Computed values

At the PBEsol level, the (110) surface of TaAu5 (space group C2/m) (5.6 Å film) (remark: doubtful: this method may have relaxed the cell to another structure than the given one) shows a density of states within about 0.2 eV of the Fermi level of 0.580 states/eV per atom. According to r2SCAN, a neutral selenium vacancy (VSe) (site 1 of 3) in monoclinic La₆CuSe₅ (space group No. 12) (supercell of 36 atoms) has a mean outward shift of the defect site's first shell of neighbours of -0.006 Å and a largest shift of a host atom of 0.040 Å.